Computed values

With r²SCAN, we obtain for Ni4NbV3 (I4/mmm) a minimum optical phonon frequency ω_min at the Γ point (imaginary modes negative) of 85.16 cm⁻¹.